{"formula": "body-centered cubic Nb", "case": "substitutional As, dopant: As, 12.5%", "xc": "LDA+SOC", "DOS within ~0.4 eV of E_F [states/eV per atom]": 0.717}
{"formula": "Co2AlGe", "sg": "P4/mmm", "case": "neutral Al vacancy, 32-atom cell, from the pure elements", "xc": "HSE06", "remark": "doubtful: it includes the strain energy of another functional's geometry", "energy of formation [eV]": 2.1}
{"formula": "AgAlSiTe2Se2", "sg": "C2, No. 5", "xc": "HSE06", "B_0 [GPa]": 31}
{"formula": "BaPtIn5", "sg": "P4/mmm, No. 123", "case": "neutral In vacancy (3-fold site), relative to the pure elements, supercell of 28 atoms", "xc": "PBEsol", "energy of formation [eV]": 1.1}
{"formula": "RuCoPbO6 (11-20)", "sg": "P312, No. 149", "case": "d_slab = 7.6 Å", "xc": "r2SCAN", "remark": "doubtful", "surface formation energy [J/m²]": 0.8}
{"formula": "Sc3RhNi2Sn3 (10-10)", "sg": "P-62m, No. 189", "case": "d_slab = 6.3 Å", "xc": "PBEsol", "surface formation energy [J/m²]": 1.7}
{"formula": "SrPtZn", "sg": "P-6m2, No. 187", "case": "Hg at the Zn position, 1/8 substitution", "xc": "HSE06", "DOS within ~0.4 eV of E_F [states/eV per atom]": 0.353}
{"formula": "Ag9Cu (110)", "sg": "C2/m, No. 12", "case": "d_slab = 11.2 Å", "xc": "r2SCAN", "surface formation energy [J/m²]": 1.1}
{"formula": "Ba2Ir3O9", "sg": "I23, No. 197", "xc": "PBEsol", "DOS within ~0.4 eV of E_F [states/eV per atom]": 0.563}
{"formula": "Cd4ZnSeTe4 (100)", "sg": "I-4m2, No. 119", "case": "d_slab = 4.5 Å", "xc": "PBEsol", "calculated electronic band gap [eV]": 1.8}
{"formula": "CaCuPtO4", "sg": "Imma", "xc": "LDA+U", "calculated widest DOS gap near the Fermi level E_F [eV]": 0.983, "calculated energy gap between occupied and unoccupied states [eV]": 0.983}
{"formula": "Pt3Al", "sg": "I4/mcm", "case": "Pd substituting for Pt (site 1 of 2), 1 in 24", "xc": "HSE12", "DOS within ~0.4 eV of E_F [states/eV per atom]": 0.367}